First-principles data

| crystal | space group | system | functional | remark | result | experiment |
|---|---|---|---|---|---|---|
| monoclinic Na2Sb2S3Te | #8 | - | DFT-PBE | - | ρ_calc 4.062 g/cm3; average nearest-neighbour interatomic distance 2.714 Å; cell parameter a 14.21 Å; unit-cell parameter b 4.086 Å; c 7.286 Å; angle between the a and c axes of the conventional cell 97.24 deg | - |
| tetragonal Ni2PdMn | #119 | - | DFT-PBEsol | not the ground state | ρ_calc 9.586 g/cm3; average nearest-neighbour interatomic distance 2.575 Å; cell parameter a 3.642 Å; c 7.282 Å; mean interatomic distance between palladium and its 12 nearest neighbouring atoms 2.575 Å | - |
| hexagonal Ni2SeS | #187 | 1 + 1 superlattice | DFT-PBE | - | ρ_calc 6.559 g/cm3; average nearest-neighbour interatomic distance 2.428 Å; cell parameter a 3.570 Å; c 5.241 Å; mean interatomic distance between sulfur and its 6 nearest neighbouring atoms 2.414 Å; mean interatomic distance between selenium and its 6 nearest neighbouring atoms 2.471 Å | - |
| MgHg2Se3 | C2 | - | DFT-PBEsol | - | ρ_calc 7.532 g/cm3; average nearest-neighbour interatomic distance 2.547 Å; cell parameter a 7.170 Å; unit-cell parameter b 4.163 Å; c 9.849 Å; angle between the a and c axes of the conventional cell 96.61 deg | - |
| Al2SbAs | P-4m2 | 1 + 1 superlattice | DFT-PBE | - | ρ_calc 3.886 g/cm3; average nearest-neighbour interatomic distance 2.560 Å; cell parameter a 4.230 Å; c 5.986 Å; mean interatomic distance between antimony and its 4 nearest neighbouring atoms 2.658 Å; mean interatomic distance between arsenic and its 4 nearest neighbouring atoms 2.527 Å | - |
| TaTiCo4Al2 | P4/mmm | 1 + 1 superlattice | DFT-PBE | - | ρ_calc 8.520 g/cm3; average nearest-neighbour interatomic distance 2.505 Å; cell parameter a 2.874 Å; c 12.24 Å; mean interatomic distance between titanium and its 8 nearest neighbouring atoms 2.489 Å; mean interatomic distance between tantalum and its 8 nearest neighbouring atoms 2.687 Å | - |
| Cd2ZnSe3 | P3m1 | - | DFT-PBEsol | - | ρ_calc 5.566 g/cm3; average nearest-neighbour interatomic distance 2.537 Å; cell parameter a 4.189 Å; c 10.35 Å; mean interatomic distance between selenium and its 4 nearest neighbouring atoms 2.575 Å | - |
| monoclinic PbSnP2 | #13 | 2 + 2 superlattice | DFT-PBE | - | ρ_calc 5.716 g/cm3; average nearest-neighbour interatomic distance 2.447 Å; cell parameter a 7.242 Å; unit-cell parameter b 8.530 Å; c 7.295 Å; angle between the a and c axes of the conventional cell 90.36 deg | - |
| Pb4MnFeSe4Te2 | P3m1 | 1 + 1 superlattice | DFT-PBEsol | - | ρ_calc 8.038 g/cm3; average nearest-neighbour interatomic distance 2.878 Å; cell parameter a 4.154 Å; c 20.88 Å; mean interatomic distance between manganese and its 6 nearest neighbouring atoms 2.799 Å; mean interatomic distance between iron and its 6 nearest neighbouring atoms 2.743 Å | - |
| rhombohedral Nb4CNO2 | #166 | 2 + 2 superlattice | DFT-PBEsol | - | ρ_calc 8.027 g/cm3; average nearest-neighbour interatomic distance 2.175 Å; cell parameter a 3.193 Å; c 60.40 Å; mean interatomic distance between carbon and its 6 nearest neighbouring atoms 2.143 Å; mean interatomic distance between nitrogen and its 6 nearest neighbouring atoms 2.119 Å | - |
| rhombohedral NbTaLiNaO6 | #146 | 1 + 1 superlattice | DFT (LDA) | - | ρ_calc 6.057 g/cm3; average nearest-neighbour interatomic distance 1.961 Å; cell parameter a 5.272 Å; c 13.66 Å; mean interatomic distance between niobium and its 6 nearest neighbouring atoms 1.977 Å; mean interatomic distance between tantalum and its 6 nearest neighbouring atoms 1.981 Å | - |
| monoclinic TiSiN2O | #9 | - | DFT-PBE | - | ρ_calc 2.752 g/cm3; average nearest-neighbour interatomic distance 1.725 Å; cell parameter a 9.624 Å; unit-cell parameter b 5.857 Å; c 5.136 Å; angle between the a and c axes of the conventional cell 90.11 deg | - |
| fcc nickel | - | - | DFT-PBE | - | ρ_calc 8.957 g/cm3; average nearest-neighbour interatomic distance 2.487 Å; cell parameter a 3.518 Å; mean interatomic distance between nickel and its 12 nearest neighbouring atoms 2.487 Å | density = 8.9 g/cm³ (fibre), a = 3.524 Å (fcc) |
| tetragonal GdGeSn | #119 | - | DFT-PBE | - | ρ_calc 7.430 g/cm3; average nearest-neighbour interatomic distance 2.832 Å; cell parameter a 4.127 Å; c 18.30 Å; mean interatomic distance between gadolinium and its 12 nearest neighbouring atoms 3.422 Å | - |
| BaSrPt2As2 | P-3m1 | 3 + 3 superlattice | DFT (LDA) | - | ρ_calc 8.913 g/cm3; average nearest-neighbour interatomic distance 2.746 Å; cell parameter a 4.241 Å; c 27.45 Å; mean interatomic distance between strontium and its 12 nearest neighbouring atoms 3.285 Å; mean interatomic distance between barium and its 12 nearest neighbouring atoms 3.418 Å | - |
| tetragonal ScLi | #123 | 1 + 1 superlattice | DFT (r2SCAN) | - | ρ_calc 1.933 g/cm3; average nearest-neighbour interatomic distance 3.005 Å; cell parameter a 3.005 Å; c 4.937 Å; mean interatomic distance between lithium and its 12 nearest neighbouring atoms 3.173 Å; mean interatomic distance between scandium and its 12 nearest neighbouring atoms 3.173 Å | - |